Simulation summary

According to DFT (r2SCAN), cleavage on the (211) plane of CaO (Fm-3m) (cut between atomic planes 0.98 Å apart, with Ca and O outermost on both sides) has a cleavage stress σ at an opening of 0.15 Å (unrelaxed) of 12.5 GPa, a cleavage stress σ at an opening of 0.3 Å (unrelaxed) of 21.1 GPa, a cleavage stress σ at an opening of 0.45 Å (unrelaxed) of 26.4 GPa, a cleavage stress σ at an opening of 0.6 Å (unrelaxed) of 29.3 GPa, a cleavage stress σ at an opening of 0.8 Å (unrelaxed) of 30.6 GPa and a cleavage stress σ at an opening of 1.05 Å (unrelaxed) of 29.3 GPa.